{"formula": "YAl₃O₆", "sg": "#148", "xc": "DFT-PBEsol", "bulk modulus B0 [GPa]": 178}
{"formula": "SrCu3O4", "sg": "Cmmm", "xc": "DFT-PBEsol", "bulk modulus B0 [GPa]": 94}
{"formula": "PtPd₈", "sg": "#139", "xc": "PET-OMAD-S (machine-learned potential)", "bulk modulus B0 [GPa]": 213}
{"formula": "WNb₃C₂N₂", "sg": "#156", "xc": "DFT-PBEsol", "bulk modulus B0 [GPa]": 335}
{"formula": "AgGaS2", "sg": "P3m1", "xc": "DFT-PBEsol", "bulk modulus B0 [GPa]": 85, "measured": "AgGaS2 (I-42d): bulk modulus 66.8 GPa"}
{"formula": "CoCl3", "sg": "R-3", "xc": "vdW-DF2", "bulk modulus B0 [GPa]": 26}
{"formula": "Ir4SiGe", "sg": "Pmn21", "xc": "DFT-PBEsol", "bulk modulus B0 [GPa]": 294}
{"formula": "BaAg2", "sg": "P6/mmm", "xc": "PET-OMat-S (machine-learned potential)", "bulk modulus B0 [GPa]": 31}
{"formula": "Zr2PtIr3Si4", "sg": "P-4m2", "xc": "DFT-HSE06", "bulk modulus B0 [GPa]": 228}
{"formula": "Rh2Ni3", "sg": "Immm", "xc": "PET-OMat-S (machine-learned potential)", "bulk modulus B0 [GPa]": 196}
{"formula": "CoPt2Pd", "sg": "P4/mmm", "xc": "DFT-PBEsol", "bulk modulus B0 [GPa]": 249}
{"formula": "Lu₂ZnSi", "sg": "#123", "xc": "SevenNet-0 (machine-learned potential)", "bulk modulus B0 [GPa]": 76}
{"formula": "VCr₅Sn₂", "sg": "#115", "xc": "MACE-MPA-0 (machine-learned potential)", "bulk modulus B0 [GPa]": 147}
{"formula": "Nb2Re2S7Te", "sg": "Pm", "xc": "rVV10", "bulk modulus B0 [GPa]": 53}
{"formula": "Sr₂NiPt₃Si₄", "sg": "#115", "xc": "DFT-PBEsol", "bulk modulus B0 [GPa]": 124}
{"formula": "YScSb", "sg": "P4/nmm", "xc": "PET-MAD-S 1.6 (machine-learned potential)", "bulk modulus B0 [GPa]": 67}